C5H4N2O3S2 (space group P-1), at 1.5 GPa / r²SCAN+D3(BJ) / maximum first-shell S–neighbour separation r_max 1.754 angstrom / (V − V0)/V0 -6.494 %
triclinic tetrathiafulvalene (C6H4S4), at 4.5 GPa / HSE06+D3 / maximum first-shell S–neighbour separation r_max 1.736 angstrom / (V − V0)/V0 -21.11 %
C3H3BrN2S3 (space group P2_1/m), -1.5% equibiaxial strain in (001) / r²SCAN+D3(BJ) / maximum first-shell S–neighbour separation r_max 1.801 angstrom
SnBi4S7 (space group Cm), uniaxial [100] strain of -1.5% / DFT-HSE06 / maximum first-shell S–neighbour separation r_max 3.097 angstrom / mean transverse strain ε_trans 0.412 %
TiSOCl6 (space group P-1) / r²SCAN+D3(BJ) / maximum first-shell S–neighbour separation r_max 1.459 angstrom
Bi2SO5 (space group P1), at 5 GPa / DFT-HSE06 / maximum first-shell S–neighbour separation r_max 1.525 angstrom / (V − V0)/V0 -9.068 %
dimorphite (As4S3) (space group Pnma), at 1 GPa / HSE06+D3 / maximum first-shell S–neighbour separation r_max 2.237 angstrom / (V − V0)/V0 -11.06 %
V5S8 (space group C2/m), +1% biaxial strain in the (100) plane / DFT-r2SCAN / maximum first-shell S–neighbour separation r_max 2.514 angstrom / (100) out-of-plane strain -0.482 %